First-principles data

Compound & Symmetry & Case & Method & Remark & Result \\
\hline
As2 Cr1 Sc1(112̄0) surface & R3̄m & film 3.8 angstroms in thickness & LDA+SOC & - & DOS near EF (about ±0.2 eV) 0.906 states/eV per atom; maximum atom-resolved spin moment 2.645 Bohr magnetons; maximum magnitude of the site-projected orbital moment 0.012 Bohr magnetons \\
Hf1 Ru3 Zr2(101̄0) surface & P3̄m1 & film 3.9 angstroms in thickness & HSE06 & - & DOS near EF (about ±0.2 eV) 0.650 states/eV per atom \\
Ag3 Pt1(100) surface & I4/mmm & film 4.0 angstroms in thickness & WC & - & DOS near EF (about ±0.2 eV) 0.436 states/eV per atom \\
ScNiC2 & - & (100) film, about 8 Å thick & LDA & - & DOS near EF (about ±0.2 eV) 0.505 states/eV per atom \\
ScNiSn & P-62m & (10-10) surface, 12.3 Å film & HSE06 & - & DOS near EF (about ±0.2 eV) 0.480 states/eV per atom \\
Pt1 Rh2 Ru1(100) surface & I4̄m2 & film 7.6 angstroms in thickness & r2SCAN & - & DOS near EF (about ±0.2 eV) 1.662 states/eV per atom \\
Ta2 W5(0001) surface & R3̄m & film 12.9 angstroms in thickness & HSE06 & - & DOS near EF (about ±0.2 eV) 0.513 states/eV per atom \\
Al4 Co1 Cu2 & Cm & - & HSE06 & - & DOS near EF (about ±0.2 eV) 0.247 states/eV per atom \\
Hf2 Se3 Ta1 Te3 & Cm & - & r²SCAN+D3(BJ) & - & DOS near EF (about ±0.2 eV) 0.357 states/eV per atom \\
TiRu5Si4 & P4/mmm & (110) surface, 4.2 Å film & r²SCAN+SOC & - & DOS near EF (about ±0.2 eV) 0.738 states/eV per atom \\
Co2Pt2Cu & Imm2 & (110) surface, 4.3 Å film & HSE06 & doubtful: the run may have ended in a false, metastable or unconverged electronic or spin state & DOS near EF (about ±0.2 eV) 0.346 states/eV per atom; spin polarisation of the electronic states near the Fermi level -7.60 %; maximum atom-resolved spin moment 2.284 Bohr magnetons \\
As2 Hf1 Ti2 Zr1(100) surface & I4mm & film 5.6 angstroms in thickness & r²SCAN+SOC & - & DOS near EF (about ±0.2 eV) 1.251 states/eV per atom \\
WNi4 & I4/m & (101) surface, 11.9 Å film & r²SCAN+rVV10 & - & DOS near EF (about ±0.2 eV) 0.838 states/eV per atom \\
Ge1 Sc3 Te2(010) surface & Fddd & film 8.5 angstroms in thickness & HSE06 & - & DOS near EF (about ±0.2 eV) 0.315 states/eV per atom \\
La1 Sn1 Zr2 & Cmcm & - & HSE06 & - & DOS near EF (about ±0.2 eV) 0.790 states/eV per atom \\
N1 Sb2 Sr4(100) surface & I4/mmm & film 5.0 angstroms in thickness & HISS & doubtful & DOS near EF (about ±0.2 eV) 0.737 states/eV per atom \\
Al4 Au1 Pd1 Y2(010) surface & Amm2 & film 4.3 angstroms in thickness & PBEsol & - & DOS near EF (about ±0.2 eV) 0.750 states/eV per atom \\
Cu1 Ni1 Rh1 Zn1(110) surface & F4̄3m & film 6.1 angstroms in thickness & r2SCAN & - & DOS near EF (about ±0.2 eV) 0.784 states/eV per atom; spin polarisation of the electronic states near the Fermi level -55.81 %; maximum atom-resolved spin moment 0.697 Bohr magnetons \\
Pd3Ni2 & C2/c & (001) surface, 8.6 Å film & HSE06 & - & DOS near EF (about ±0.2 eV) 0.259 states/eV per atom; spin polarisation of the electronic states near the Fermi level -18.99 %; maximum atom-resolved spin moment 1.483 Bohr magnetons \\
CaNi4Si2 & P42/mnm & (001) surface, 3.6 Å film & PBEsol & - & DOS near EF (about ±0.2 eV) 0.892 states/eV per atom \\
V2CAs2 & R-3m & - & HSE06+D3(BJ) & - & DOS near EF (about ±0.2 eV) 0.379 states/eV per atom \\
N2 Ta1 Y1(112̄0) surface & P6₃/mmc & film 6.3 angstroms in thickness & PBEsol & - & DOS near EF (about ±0.2 eV) 0.457 states/eV per atom \\
RuCo2Ni3Al6 & P2/m & (100) surface, 6.0 Å film & BLYP & - & DOS near EF (about ±0.2 eV) 0.674 states/eV per atom; maximum atom-resolved spin moment 0.005 Bohr magnetons \\
Cu2 Sb3(101̄0) surface & R3̄c & film 8.1 angstroms in thickness & HISS & - & DOS near EF (about ±0.2 eV) 0.323 states/eV per atom \\